HSE gives Cs2AuBr (space group Cmcm) (on the lattice of Cs2AuCl) a theoretical smallest direct gap of 1.107 eV.